Calculated properties

A Zn atom (bonded to 4 O; 2.69 Å from the defect) at interstitial H (charge +1; as a hydroxyl; nearest metals Ga at 2.3 Å, In at 2.6 Å, Ga at 2.6 Å, Zn at 2.7 Å and Ga at 2.9 Å) in InGaZnO4 in the amorphous phase was studied in HSE06 on r2SCAN geometries (remark: such values missed their lab check; a learned potential made the glass; the sign means little, as η is near 1), where its ⁶⁷Zn NQCC (C_Q) equals 21.4 MHz. Si substituting for Ti at the coincidence interface of C54 TiSi2(001) with Si-terminated 3C-SiC(111) (one antisite atom per 0.59 nm², matched at 3:7 surface cells, rotated by 10.7°, SiC strained by 1.6% and 1%, with a the shortest axis and c the longest) was studied in r2SCAN (remark: not checked against measurements; an idealized interface, with no sites tried inside the SiC), where its E_seg,FS (antisite, bulk TiSi2 substitutional site to TiSi2 fracture surface, negative if bound) equals -3.27 eV. Ti(0001) with one top-layer Ti atom replaced by Sb was studied in RPBE on rescaled rev-vdW-DF2 geometries (remark: the same calculation in rev-vdW-DF2 missed its lab check on pure metals; magnetic, but relaxed without spin; reference state: magnetic, but relaxed without spin), where its E_segr from a like site at 4.5 Å depth to this site (negative if exothermic) equals -1.58 eV. AlMe3 adsorbed on fluorinated bixbyite In2O3(111), with 3.4 bridging F per nm² (coverage 0.56 per nm², reacted: split into AlC2H6 (on F) and CH3 (on O), 1 Al-C bond opened) was studied in RPBE-D3//r2SCAN+rVV10 (remark: not checked against measurements; electrons probably enter the slab's conduction band, so it's sensitive to the cell and method; counts from the monomer, though the vapour can be largely dimers; other products may be lower), where its energy change on reactive adsorption of the gas-phase molecule (negative if exothermic) equals -2.41 eV. the gas-phase reaction Sb(OiPr)3 → Sb(OH)(OiPr)2 + propene was studied in PBE0-D3(BJ) (remark: not checked against measurements), where its heat of reaction at 298 K (ΔH, negative if exothermic) equals 66.7 kJ/mol and its ΔS of reaction at T = 298 K and p = 1 bar equals 187 J/(mol K). an isolated pair of neutral B and Cs atoms (lowest electronic state found, classical scattering by the repulsive part of the potential, by centre-of-mass energy) was studied in scalar-relativistic r2SCAN (remark: not checked against measurements), where its diffusion cross section at 100 eV equals 3.10 Å² and its diffusion cross section at 300 eV equals 1.65 Å². The Pt_i defect in β-Si3N4 in P6_3/m (charge +1, spin 1/2, about Ci symmetry, nucleus: Si with 4 N at 1.71 to 1.77 Å, 2.82 Å from the atom with the most spin, mean of 2 alike) was studied in DD-PBE0 on HSE06 geometries (remark: the isotropic part lacks core polarization), where its ²⁹Si Fermi contact term equals 1.27 MHz and its ²⁹Si anisotropic hyperfine parameter b (with A∥ = a + 2b) equals -0.55 MHz. Within HSE06, HfRhSi in Pnma (r²SCAN geometry, b < a < c setting) is found to have an average Fermi velocity of 3.48 ×10⁵ m/s. Within PBEsol on r2SCAN+rVV10 geometries, a shorted capacitor of wurtzite Al0.67Sc0.33N (0001) between Pt(111) electrodes (8 cation planes thick, ordered alloy with zigzag chains of the rarer cation, fcc Pt strained to fit the film, abrupt single-domain model, with 1/3 N removed for each outermost cation at its top interface, polarized away from the top interface) (remark: not checked against measurements; includes any change in the interface's reconstruction) is found to have an energy change from the stoichiometric interface (relative to N2 at 0 K, uncorrected) of 1.09 eV per N removed. Within PBEsol, MnP-type NiSi(010) / 7 F atoms nm⁻² / MnP-type NiSi(010) (lower layer first, close-packed rows parallel) (remark: the same calculation in r2SCAN missed its lab check; an idealized interface; a lower structure may exist) is found to have a work of separation along the weakest cleavage plane of 1.29 J/m^2. gaseous GaH(OMe)⁻ (singlet, anion of: hydrido(methoxo)gallium) was studied in ωB97X-D3(BJ), where its ZPVE equals 1.229 eV, its lowest harmonic wavenumber ν̃_min equals 105 cm^-1 and its highest harmonic vibrational frequency equals 2987 cm^-1. Within r2SCAN, C on Al's site next to C on Al's site in α-Al2O3 in R-3c (in its lowest form at each charge) (remark: not checked against measurements) is found to have a charge-state +4 relaxation volume, Fermi level pinned to the valence band edge of 7.5 Å³ and a relaxation volume of the defect with charge +4, electron chemical potential at the CBM of 39.3 Å³. the antipolar Pbca phase of ZrO2 (pinned to the (001) surface mesh of the polar phase at +1% biaxial strain, own lowest-energy film orientation) was studied in LDA (remark: not checked against measurements), where its relative energy (polar Pca2_1 film = 0) equals -16.1 meV per formula unit. An O atom (bonded to 3 Hf at 2.06 to 2.22 Å; 3.3 Å from the defect's centre; 2.6 Å into the amorphous HfO2 from the interface) at an O vacancy (charge +2; 0.3 Å into the amorphous Al2O3 from the interface) in a stack of non-crystalline HfO2 layer over a non-crystalline Al2O3 underlayer was studied in HSE06 ΔSCF (remark: atoms' shifts narrowly missed their lab check; one small model of the interface; includes a wider rearrangement of the stack; atoms move off their sites; the defect has rebonded away from its first site; not converged with the cell's size), where its O 1s chemical shift relative to the same atom in the absence of the defect equals 1.30 eV. Within r2SCAN+rVV10, a shorted capacitor of wurtzite Al0.75Y0.25N (0001) between Nb-ended NbN(111) electrodes (8 cation planes thick, ordered alloy with zigzag chains of the rarer cation, rock-salt NbN strained to fit the film, abrupt single-domain model, at the interface that the polarization points away from) (remark: not checked against measurements; the electrode is strained by up to 7.4%; an electrode reconstructed) is found to have an interlayer spacing between the last cation layer of the film and the first electrode layer of 2.63 Å, a buckling Δz of the first electrode plane of 0.11 Å, an areal charge density σ of the nearer electrode half from Bader analysis of 3.92 e/nm², a mean N Bader charge (outermost N sites of the film) of -2.11 e and a maximum protrusion of film nitrogen beyond the film's outermost cations of 0.64 Å. Ag substituting for W at the unstable stacking fault for 1/2[1-11] slip on (110) in W in Im-3m was studied in PBEsol on r2SCAN geometries (remark: not checked against measurements; the reference site may not be converged), where its E_seg at the site nearest the fault plane, negative for binding equals -1.003 eV. Zn adatom overlayer on Ru(0001) (cell cross-section 1.02 nm^2) was studied in rev-vdW-DF2, where its work function of the adsorbate-covered surface at 1.0 per nm² equals 4.90 eV, its mean net charge per adsorbate from Bader analysis, coverage 1.0 per nm² equals 0.21 e, its work function of the adsorbate-covered surface at 15.7 per nm² equals 4.75 eV and its mean net charge per adsorbate from Bader analysis, coverage 15.7 per nm² equals 0.09 e. (Mg, Zr)-codoped AlN in the rocksalt structure (4.17% and 4.17% of cation sites, respectively) (0 GPa, Al44Mg2Zr2N48 quasirandom supercell, single configuration) was studied in PBEsol (remark: the same calculation in r2SCAN+rVV10 missed its lab check), where its E − E_wz equals 181.5 meV per formula unit. Within DD-PBE0, interstitial H in amorphous Ga-Zn oxide (Ga:Zn = 1:1) (remark: a learned potential made the glass; not checked against measurements; leaves out levels buried in the valence band; some of its traps are shallow in r2SCAN, and may ionise in a larger cell) is found to have a standard deviation over sites of the filled Kohn-Sham defect level (charge -1, as a hydroxyl beside two trapped electrons) of 0.42 eV. Within a collision-limit estimate on r2SCAN-D4//PBE0-D3(BJ), the gas-phase reaction Zr(CH2tBu)(NMe2)3 → Zr(NMe2)3 + CH2tBu (remark: not checked against measurements) is found to have a maximum possible log10 k∞ at 200 °C, k∞ in s⁻¹ of -9.2, a maximum possible log10 k∞ at 300 °C, k∞ in s⁻¹ of -4.0 and a maximum possible log10 k∞ at 400 °C, k∞ in s⁻¹ of -0.4. the aqueous cleavage of the Si-O bond of Si(OH)2(O⁻)-OSiH3 (a cluster model of SiO2 in an alkali) by HF with H3O⁺ (3 additional explicit water molecules, 1 M preassociated etchant, associative pathway) was studied in ωB97M-V/SMD//B3LYP-D4 (remark: this method missed its lab check), where its electronic energy of the exit-channel complex relative to the separated-reactant asymptote equals -152.1 kJ/mol. NH2 on α-quartz SiO2(0001) with 9.7 geminal silanols per nm² (molecular adsorbate, areal density 0.70 nm⁻²) was studied in r2SCAN+rVV10, where its slab deformation energy equals 0.24 eV, its ΔE_def of the adsorbate equals 0.00 eV, its E_int between the deformed adsorbate and surface equals -0.68 eV, its non-local van der Waals contribution to the adsorption energy equals -0.08 eV, its adsorption-induced change in zero-point energy equals 0.10 eV and its ω_max of the adsorbate (harmonic) equals 3511 cm^-1. gaseous YH2 (name: yttrium dihydride) was studied in ωB97M-V//ωB97X-D3(BJ), where its Y 5s AO contribution to the excess-electron MO (optimized anion) equals 52 %, its Y 4d AO contribution to the excess-electron MO (optimized anion) equals 20 %, its H 1s AO contribution to the excess-electron MO (optimized anion) equals 8 %, its fraction of the relaxed anion's excess-electron orbital outside the occupied free-atom shells equals 21 % and its r_rms of the extra electron's orbital in the relaxed anion equals 2.6 Å. Within r2SCAN, an O atom (bonded to 1 Ga and 3 Zn; 3.03 Å from the defect) at an O vacancy (charge +2; the missing O was bonded to 2 In, 1 Ga and 1 Zn; nearest metals In at 1.9 Å, Zn at 2.0 Å, Ga at 2.4 Å, In at 2.6 Å and Zn at 3.2 Å) in a-InGaZnO (In:Ga:Zn = 1:1:4) (remark: not checked against measurements; a learned potential made the glass; without the cell's charged background, about 0.2 eV higher per unit of positive charge; with the core hole its sign may differ) is found to have an O 1s BE shift (initial state only) vs. mean O BE of the defect-free film of -0.03 eV and an O 1s BE shift (initial state only, same atom, defective minus pristine) of -0.23 eV. A Ga atom (bonded to 4 O; 3.37 Å from the defect) at an O vacancy (charge 0; the missing O was bonded to 2 In and 2 Ga; nearest metals Ga at 1.5 Å, In at 1.9 Å, In at 2.3 Å, Ga at 2.5 Å and Ga at 3.4 Å) in amorphous InGaO_x (In/Ga = 1/2) was studied in LAK on r2SCAN geometries (remark: such values missed their lab check; a learned potential made the glass), where its ⁷¹Ga C_Q equals -15.6 MHz. The etch step (*Si)2(*SiH)SiF + HF(g) + H2O(g) → (*Si)2SiF2 + *SiH2 + H2O(g) (HF breaking the Si-Si dimer bond, with H2O as the proton's relay) on Si(100) 2×1 with both atoms of every dimer bearing one H (1.18 nm^2 surface supercell) was studied in ωB97M-V//r2SCAN+rVV10 (remark: r2SCAN+rVV10 missed its lab check on barriers), where its barrier height measured from the adsorbed state equals 1.12 eV, its TS energy relative to separated reactants equals 0.35 eV and its transition-state energy relative to the adsorbed products equals 2.22 eV. the H interstitial near the SiO2/4H-SiC(1-100) interface (within amorphous SiO2, 1.8 Å off interface 1, attached to 1 O in charge state q = +1, to 1 O in charge state q = -1) was studied in HSE06 (remark: one site in one model; shallow levels aren't counted; the H stays a proton, with its electrons on the stack's own atoms), where its lowest-formation-energy charge state with the Fermi level at the valence band edge of 4H-SiC equals 1 e and its stable defect charge in the n-type limit (E_F = E_CBM) of 4H-SiC equals -1 e. Within optB88-vdW//rev-vdW-DF2, H abstraction from SiH2N(C(CH3)(NCH(CH3)2))(CH(CH3)2)* by the Ni-terminated δ-Ni2Si(100) surface (axes b < a < c) to form SiHN(C(CH3)(NCH(CH3)2))(CH(CH3)2)* + H* (remark: the same calculation in rev-vdW-DF2 missed its lab check) is found to have a reaction barrier measured from the adsorbed reactant of 0.36 eV. the gas-phase dissociative ionization e⁻ + SiHFI → SiHF + I⁺ + 2 e⁻ was studied in ωB97M-V//ωB97X-D3(BJ) (remark: not checked against measurements), where its thermodynamic energy threshold E_thr at 0 K equals 12.02 eV. the rutile modification of TiO2 ((110) film at -2% biaxial strain, space group Imma, the ideal rutile cell's axes a ≤ b) was studied in PBEsol on r2SCAN+rVV10 geometries (remark: this method missed its lab check), where its aa component of the electronic dielectric tensor equals 7.09, its ε_∞ along b equals 7.09 and its high-frequency dielectric constant along c equals 8.49. Within r2SCAN+rVV10, atomic O adsorbed on bare bixbyite Y2O3(111) (adsorbate surface density 0.52 × 10¹⁸ m⁻²) (remark: not checked against measurements) is found to have a ΔE_ads (negative means binding) of -2.98 eV and a ΔE_ads relative to ½ O2(g) of -0.14 eV. one Sc atom on free-standing pristine monolayer 1H-WSe2 (where it lands) was studied in r2SCAN+rVV10, where its net Bader charge of Sc equals 0.91 e, its Hirshfeld moment on Sc equals 1.66 μ_B, its total spin moment M_tot equals 3 μ_B, its shortest Sc-Se distance equals 2.68 Å and its shortest Sc-W distance equals 3.51 Å.